We ran DFT-PBEsol on CoPt7Si2 (I4/mmm) and found that its average volume per atom is 15 Å^3/atom. We ran DFT (r2SCAN) on As5BGa2In2 (Cm) (-2% uniaxial deformation along [100]) and found that its average volume per atom is 23 Å^3/atom.